{"formula": "Au", "sg": "Fm-3m", "case": "free-standing 4.05 nm thick (111) film, 17 atomic layers, 300 K, current along [10-1], by projection on atomic spheres", "xc": "DFT-r2SCAN", "relative surface-state contribution to the ballistic conductance (states with over 75% weight within 5 Å of the surface) [%]": 0.0}
{"formula": "Ru-Al compound RuAl", "sg": "Pm-3m, No. 221", "case": "free-standing (110) slab, 2.95 nm thick,, 14-layer slab at 300 K, current in the [001] direction, from site projections within atomic spheres", "xc": "DFT-r2SCAN", "remark": "magnetic here, unlike the bulk, perhaps spuriously; functionals differ widely on its moments", "relative surface-state contribution to the ballistic conductance (states with over 75% weight within 5 Å of the surface) [%]": 2}
{"formula": "Ir", "sg": "Fm-3m, No. 225", "case": "free-standing (100) slab, 4.04 nm thick,, 21-layer slab at 300 K, current in the [011] direction, from site projections within atomic spheres", "xc": "DFT-r2SCAN", "remark": "a lower magnetic state may have been missed", "relative surface-state contribution to the ballistic conductance (states with over 75% weight within 5 Å of the surface) [%]": 1}